According to RPBE ΔSCF on r²SCAN+rVV10 geometries, a surface Ru atom (bonded to 6 Al and 4 Ru, and to 2 C of the adsorbate; 0.2 Å above the adsorbate-free surface's top heavy atom) beside intact adsorbed tricarbonyl(2,3-dimethylbutadiene)ruthenium on bare RuAl(110) (coverage 1.00 per nm²) (remark: its lab check passed, but had no case like this; at best metastable, as a reacted form is lower) has a Ru 3d5/2 relative binding energy (substrate line set to zero) of 0.56 eV.